According to r2SCAN+rVV10, the polar Pca2₁ phase of HfO₂ with 18.8 cat.% Eu and compensating vacancies on 4.69% of O sites (no applied stress, random alloy modelled by one Hf₂₆Eu₆O₆₁ SQS, single-domain, axis convention: 1 the longest axis, 3 parallel to P on the fluorite-referenced branch) (remark: not checked against measurements; the polar phase is strongly distorted; a more distorted form of the stress-free polar phase is lower) has a piezoelectric constant e31 of 0.27 C/m², a piezoelectric constant e32 of -0.50 C/m², a piezoelectric constant e15 of 0.25 C/m² and a piezoelectric constant e24 of 0.62 C/m².
According to HSE06, ZrO₂:(V,N) in the polar Pca2₁ phase, 6.25% cation-site V and 3.12% anion-site N (no applied stress, random alloy modelled by one Zr₃₀V₂O₆₂N₂ SQS, single-domain, axis convention: 1 the longest axis, 3 parallel to P on the fluorite-referenced branch) (remark: not checked against measurements) has a piezoelectric constant e31 of -2.69 C/m², a piezoelectric constant e32 of -1.94 C/m², a piezoelectric constant e15 of -0.53 C/m² and a piezoelectric constant e24 of 0.65 C/m².